DFT (r2SCAN) predicts that Fe3 Sn7 [Im3̄m] has a shear modulus of 27 GPa and a Young's modulus (Y) of 69 GPa.